DFT results

## Si(111) with an on-top H monolayer (one per top Si) in which F replaces H at an areal density of 7.8 nm⁻², recoil ejection of F from the surface, kick along the outward normal to the F atom, which has 1 F-Si bond to the surface and is outermost, 1.15 nm² cell at 0 K, one trajectory after a recoil of 6.778 eV
r²SCAN molecular dynamics results
pull-back force on F at 6.83 fs: 4.35 eV/Å
pull-back force on F at 15.28 fs: 3.21 eV/Å
pull-back force on F at 24.37 fs: 2.04 eV/Å
pull-back force on F at 38.71 fs: 1.01 eV/Å
pull-back force on F at 57.13 fs: 0.34 eV/Å